DFT results

Zn migration in bulk Ir by RPBE (remark: the same calculation in r2SCAN missed its lab check) => Zn–V pair migration energy (Ir sites) 2.33 eV